DFT results

compound; space group; system; method; remark; result
MgNiSi; No. 129; -; PBEsol+DMFT; -; "largest screened d-shell local moment in the paramagnetic phase 0.049 Bohr magnetons; max. d-shell μ_inst 0.940 Bohr magnetons; quasiparticle mass enhancement 1.121"
Ge2MnSe4; No. 166; substitutional titanium on the manganese site, 1 in every 4 substituted; PBEsol+DMFT; -; "largest screened d-shell local moment in the paramagnetic phase 3.920 Bohr magnetons; max. d-shell μ_inst 4.042 Bohr magnetons"
Fe2PdB2; No. 127; -; PBEsol+DMFT; -; "largest screened d-shell local moment in the paramagnetic phase 1.315 Bohr magnetons; max. d-shell μ_inst 2.123 Bohr magnetons; quasiparticle mass enhancement 2.991"
CsCrSe2; R-3m; (11-20) surface, 9.6 Å film; PBEsol+DMFT; -; "largest screened d-shell local moment in the paramagnetic phase 3.291 Bohr magnetons; max. d-shell μ_inst 3.480 Bohr magnetons"
FeIr2; P-3m1; -; PBEsol+DMFT; -; "largest screened d-shell local moment in the paramagnetic phase 1.791 Bohr magnetons; max. d-shell μ_inst 2.405 Bohr magnetons"
V2W6CN7; No. 156; substitutional phosphorus on the nitrogen site (site 7 of 7), with 4.76% phosphorus; PBEsol+DMFT; -; "largest screened d-shell local moment in the paramagnetic phase 0.204 Bohr magnetons; max. d-shell μ_inst 1.760 Bohr magnetons"
NbCo3 (001); No. 59; film thickness 9.0 Å; PBEsol+DMFT; -; "largest screened d-shell local moment in the paramagnetic phase 0.804 Bohr magnetons; max. d-shell μ_inst 1.774 Bohr magnetons; quasiparticle mass enhancement 1.833"
layered perovskite SRO214; No. 139; -; PBEsol+DMFT; -; "largest screened d-shell local moment in the paramagnetic phase 0.852 Bohr magnetons; max. d-shell μ_inst 1.736 Bohr magnetons"
chromium disilicide; No. 70; -; PBEsol+DMFT; -; "largest screened d-shell local moment in the paramagnetic phase 0.000 Bohr magnetons; max. d-shell μ_inst 1.823 Bohr magnetons"
ScPdIn2 (001); No. 63; film thickness 3.6 Å; PBEsol+DMFT; -; "largest screened d-shell local moment in the paramagnetic phase 0.008 Bohr magnetons; max. d-shell μ_inst 0.685 Bohr magnetons; quasiparticle mass enhancement 1.003"
ZrNb4Mn5; No. 123; -; PBEsol+DMFT; -; "largest screened d-shell local moment in the paramagnetic phase 0.227 Bohr magnetons; max. d-shell μ_inst 1.852 Bohr magnetons; quasiparticle mass enhancement 1.286"
Ti8C5O3; No. 166; -; PBEsol+DMFT; -; "largest screened d-shell local moment in the paramagnetic phase 0.075 Bohr magnetons; max. d-shell μ_inst 1.510 Bohr magnetons"
TiNbAu; P4/nmm; -; PBEsol+DMFT; -; "largest screened d-shell local moment in the paramagnetic phase 0.124 Bohr magnetons; max. d-shell μ_inst 1.751 Bohr magnetons; quasiparticle mass enhancement 1.144"
Heusler TiCu2Al; -; substitutional lithium on the aluminum site, 1 in every 8 substituted; PBEsol+DMFT; -; "largest screened d-shell local moment in the paramagnetic phase 0.127 Bohr magnetons; max. d-shell μ_inst 1.665 Bohr magnetons"
Ti4SnTe8; No. 216; -; PBEsol+DMFT; -; "largest screened d-shell local moment in the paramagnetic phase 0.441 Bohr magnetons; max. d-shell μ_inst 1.653 Bohr magnetons; quasiparticle mass enhancement 1.464"
chalcopyrite zinc tin antimonide; -; substitutional manganese on the tin site, with 10% manganese; PBEsol+DMFT; -; "largest screened d-shell local moment in the paramagnetic phase 4.613 Bohr magnetons; max. d-shell μ_inst 4.663 Bohr magnetons"
Mn4Pt4Ni5; I4/m; -; PBEsol+DMFT; not the ground state; "largest screened d-shell local moment in the paramagnetic phase 3.728 Bohr magnetons; max. d-shell μ_inst 3.861 Bohr magnetons"
triiron aluminide; No. 225; substitutional tantalum on the iron site (next to 8 Fe), 1 in every 24 substituted; PBEsol+DMFT; -; "largest screened d-shell local moment in the paramagnetic phase 2.321 Bohr magnetons; max. d-shell μ_inst 2.615 Bohr magnetons"
Fe7Co5Pd2; No. 123; -; PBEsol+DMFT; -; "largest screened d-shell local moment in the paramagnetic phase 2.536 Bohr magnetons; max. d-shell μ_inst 2.765 Bohr magnetons"
RhF3; Fd-3m; -; PBEsol+DMFT; -; "largest screened d-shell local moment in the paramagnetic phase 0.000 Bohr magnetons; max. d-shell μ_inst 0.821 Bohr magnetons"
TaNiCu (11-20); No. 187; film thickness 4.1 Å; PBEsol+DMFT; -; "largest screened d-shell local moment in the paramagnetic phase 0.097 Bohr magnetons; max. d-shell μ_inst 1.036 Bohr magnetons; quasiparticle mass enhancement 1.185"
AgCu2O4; No. 2; -; PBEsol+DMFT; -; "largest screened d-shell local moment in the paramagnetic phase 0.216 Bohr magnetons; max. d-shell μ_inst 0.837 Bohr magnetons"
FeMn5Pt4; No. 38; -; PBEsol+DMFT; -; "largest screened d-shell local moment in the paramagnetic phase 3.849 Bohr magnetons; max. d-shell μ_inst 3.966 Bohr magnetons"
ScCo4Au; No. 216; -; PBEsol+DMFT; -; "largest screened d-shell local moment in the paramagnetic phase 0.813 Bohr magnetons; max. d-shell μ_inst 1.587 Bohr magnetons"
TaMo2ReSe8; No. 25; -; PBEsol+DMFT; -; "largest screened d-shell local moment in the paramagnetic phase 0.139 Bohr magnetons; max. d-shell μ_inst 1.764 Bohr magnetons"
AgNiPtO4; No. 74; -; PBEsol+DMFT; -; "largest screened d-shell local moment in the paramagnetic phase 1.504 Bohr magnetons; max. d-shell μ_inst 1.693 Bohr magnetons"
Zr10FeSb5; No. 5; substitutional titanium on the zirconium site (6-fold site), 1 in every 20 substituted; PBEsol+DMFT; -; "largest screened d-shell local moment in the paramagnetic phase 0.983 Bohr magnetons; max. d-shell μ_inst 2.030 Bohr magnetons"
CrIr2; -; (001) film, about 8 Å thick ({0001} on the underlying hexagonal axes), with Pd for the outermost Ir; PBEsol+DMFT; -; "largest screened d-shell local moment in the paramagnetic phase 3.431 Bohr magnetons; max. d-shell μ_inst 3.718 Bohr magnetons"
W2Fe3Si (10-10); No. 194; film thickness 8.1 Å; PBEsol+DMFT; -; "largest screened d-shell local moment in the paramagnetic phase 1.759 Bohr magnetons; max. d-shell μ_inst 2.297 Bohr magnetons; quasiparticle mass enhancement 2.384"
CrW5Pt2; P-4m2; -; PBEsol+DMFT; -; "largest screened d-shell local moment in the paramagnetic phase 0.889 Bohr magnetons; max. d-shell μ_inst 2.184 Bohr magnetons; quasiparticle mass enhancement 1.290"
CrZrTaC3; Imm2; -; PBEsol+DMFT; -; "largest screened d-shell local moment in the paramagnetic phase 2.009 Bohr magnetons; max. d-shell μ_inst 2.606 Bohr magnetons"
RuRh3Co2; P3m1; -; PBEsol+DMFT; -; "largest screened d-shell local moment in the paramagnetic phase 1.011 Bohr magnetons; max. d-shell μ_inst 1.743 Bohr magnetons; quasiparticle mass enhancement 1.998"